DFT results

rhombohedral LaAlO<sub>3</sub> in R-3c, nearest-neighbor H<sub>i</sub>–Sr<sub>La</sub> pair, charge-state-specific ground-state geometry by DD-r2SCAN (remark: rough, as the host's stress is far from linear; depends on the cell's size; not checked against measurements) → pressure coefficient of ε(+1/0) − E<sub>V</sub> -8 meV/GPa, pressure derivative of the (+1/0) level depth below the conduction-band minimum 0 meV/GPa